{"compound": "Mo(110) (clean surface)", "system": "reaction [C6H17N2Si]* + Mo(CO)6 → [C6H17N2Si]Mo(CO)5* + CO at a full inhibitor layer of bis(dimethylamino)dimethylsilane (bound by SiMe2(NMe2)2 → SiC6H17N2* + ½ H2; 2.0 per nm²), 1.54 nm² cell, gas at 10 Pa", "method": "transition-state theory on r2SCAN+rVV10", "remark": "not checked against measurements; an unconfirmed saddle; other bonds change too; with estimated vibrations", "log10(net TOF / s⁻¹) at 150 °C, without competing reactions": -20.6, "log10(net TOF / s⁻¹) at 250 °C, without competing reactions": -17.1, "log10(net TOF / s⁻¹) at 350 °C, without competing reactions": -14.7}
{"compound": "amorphous Al2O3 with 7.2 OH per nm²", "system": "reaction [C5H7O2]* + Hf(NMe2)4 → NMe2* + [C5H7O2]Hf(NMe2)3* (Hf(NMe2)4 = tetrakis(dimethylamido)hafnium) at a full inhibitor layer of acetylacetone (enol) (bound by Hacac + OH* → C5H7O2* + H2O; 3.6 per nm²), 1.11 nm² cell, gas at 10 Pa", "method": "transition-state theory on optB88-vdW//r2SCAN+rVV10", "remark": "not checked against measurements; a higher saddle may lie on the way; from a constrained structure, not a true saddle; one patch of a glass that a learned potential made; the product can fall back, so it assumes a further step that takes 1 s; the slab has a lower form; with estimated vibrations", "log10(net TOF / s⁻¹) at 150 °C, without competing reactions": -15.8, "log10(net TOF / s⁻¹) at 250 °C, without competing reactions": -16.3, "log10(net TOF / s⁻¹) at 350 °C, without competing reactions": -16.7}
{"compound": "SiOCH, modeled as methylated amorphous SiO2 with 2.8 Si-CH3 and 1.4 OH per nm²", "system": "reaction C4H11O3Si* + H* → C4H10 + H2O3Si* at a full inhibitor layer of butyltrihydroxysilane (bound by Si(nBu)(OH)3 → SiC4H11O3* + H*; 2.8 per nm²), 1.45 nm² cell", "method": "transition-state theory on r2SCAN+rVV10", "remark": "this method missed its lab check on layers' densities and losses; one patch of a glass that a learned potential made; the slab may have a lower form", "log10(net TOF / s⁻¹) at 150 °C, without competing reactions": -15.8, "log10(net TOF / s⁻¹) at 250 °C, without competing reactions": -10.3, "log10(net TOF / s⁻¹) at 350 °C, without competing reactions": -6.6, "log10(net TOF / s⁻¹) at 450 °C, without competing reactions": -3.9}
{"compound": "Ru(0001) (clean surface)", "system": "reaction RuO4 → RuO3* + O* at a full inhibitor layer of benzenethiol (bound by PhSH → C6H5* + S* + ½ H2; 1.9 per nm²), 1.57 nm² cell, gas at 10 Pa", "method": "transition-state theory on rev-vdW-DF2//r2SCAN+rVV10", "remark": "not checked against measurements; other bonds change too; with estimated vibrations", "log10(net TOF / s⁻¹) at 150 °C, without competing reactions": 4.3, "log10(net TOF / s⁻¹) at 250 °C, without competing reactions": 4.3, "log10(net TOF / s⁻¹) at 350 °C, without competing reactions": 4.2}
{"compound": "amorphous Si3N4 with 4.3 NH2 and 4.3 NH per nm²", "system": "reaction N-H* + MoCl5 → N-MoCl4* + HCl at a full inhibitor layer of benzoic acid (bound by PhCOOH + NH2* → C7H5O2* + NH3; 4.3 per nm²), less one molecule per cell,, 1.16 nm² cell, gas at 10 Pa", "method": "transition-state theory on rev-vdW-DF2//r2SCAN+rVV10", "remark": "not checked against measurements; its edge-sharing tetrahedra may be unusually reactive; one patch of a glass that a learned potential made; the slab has a lower form; with estimated vibrations", "log10(net TOF / s⁻¹) at 250 °C, without competing reactions": -16.8, "log10(net TOF / s⁻¹) at 400 °C, without competing reactions": -13.5, "log10(net TOF / s⁻¹) at 550 °C, without competing reactions": -11.4}
{"compound": "W(110) (clean surface)", "system": "reaction [CH3O3S]* + MoCl5 → Cl* + [CH3O3S]MoCl4* at a full inhibitor layer of methanesulfonic acid (bound by MeSO3H → CH3SO3* + ½ H2; 6.1 per nm²), less one molecule per cell,, 1.48 nm² cell, gas at 10 Pa", "method": "transition-state theory on r2SCAN+rVV10", "remark": "not checked against measurements; the product can fall back, so it assumes a further step that takes 1 s; the reference layer relaxed to a lower form; with estimated vibrations", "log10(net TOF / s⁻¹) at 250 °C, without competing reactions": -15.8, "log10(net TOF / s⁻¹) at 400 °C, without competing reactions": -12.1, "log10(net TOF / s⁻¹) at 550 °C, without competing reactions": -10.4}
{"compound": "a-HfO2 with a surface OH coverage of 6.7 per nm²", "system": "reaction O-H* + MoO2Br2 → O-MoOBr2(OH)*, 1.19 nm² cell, gas at 10 Pa", "method": "transition-state theory on ωB97M-V//r2SCAN+rVV10", "remark": "r2SCAN+rVV10 missed its lab check on sticking probabilities; one patch of a glass that a learned potential made; the product can fall back, so it assumes a further step that takes 1 s", "log10(net TOF / s⁻¹) at 150 °C, without competing reactions": -4.7, "log10(net TOF / s⁻¹) at 250 °C, without competing reactions": -3.7, "log10(net TOF / s⁻¹) at 350 °C, without competing reactions": -3.1, "log10(net TOF / s⁻¹) at 450 °C, without competing reactions": -3.4}
{"compound": "Si(100)-(2×1) with H-Si-Si-H surface dimers (one H per dimer atom)", "system": "reaction Si-H* + Mo(MeCp)(CO)2(NO) → Si-Mo(CO)2(NO)* + MeCpH (Mo(MeCp)(CO)2(NO) = dicarbonyl(methylcyclopentadienyl)(nitrosyl)molybdenum), 1.18 nm² cell, gas at 10 Pa", "method": "transition-state theory on rev-vdW-DF2//r2SCAN+rVV10", "remark": "this method missed its lab check on sticking probabilities; with estimated vibrations", "log10(net TOF / s⁻¹) at 150 °C, without competing reactions": -19.7, "log10(net TOF / s⁻¹) at 250 °C, without competing reactions": -16.1, "log10(net TOF / s⁻¹) at 350 °C, without competing reactions": -13.7, "log10(net TOF / s⁻¹) at 450 °C, without competing reactions": -11.9}
{"compound": "amorphous WO3 with 4.1 OH per nm² (a model of tungsten's native oxide)", "system": "reaction C3H9OSi* + H* → C3H10OSi at a full inhibitor layer of (dimethylamino)trimethylsilane (bound by SiMe3(NMe2) + H* → SiC3H9* + C2H7N; 2.7 per nm²), 1.46 nm² cell", "method": "transition-state theory on HSE06-D3(BJ)//r2SCAN+rVV10", "remark": "r2SCAN+rVV10 missed its lab check on layers' densities and losses; no saddle was found; one patch of a glass that a learned potential made; the loss may only thin the layer", "log10(net TOF / s⁻¹) at 150 °C, without competing reactions": -11.8, "log10(net TOF / s⁻¹) at 250 °C, without competing reactions": -5.9, "log10(net TOF / s⁻¹) at 350 °C, without competing reactions": -1.8, "log10(net TOF / s⁻¹) at 450 °C, without competing reactions": 1.1}
{"compound": "bare TiN(100) surface", "system": "reaction [CHO2]* + MoO2Cl2 → Cl* + [CHO2]MoO2Cl* at a full inhibitor layer of HCOOH (bound by HCOOH → CHO2* + ½ H2; 5.6 per nm²), less one molecule per cell,, 1.78 nm² cell, gas at 10 Pa", "method": "transition-state theory on rev-vdW-DF2//r2SCAN+rVV10", "remark": "not checked against measurements; the product can fall back, so it assumes a further step that takes 1 s; with estimated vibrations", "log10(net TOF / s⁻¹) at 250 °C, without competing reactions": -5.6, "log10(net TOF / s⁻¹) at 400 °C, without competing reactions": -7.4, "log10(net TOF / s⁻¹) at 550 °C, without competing reactions": -8.6}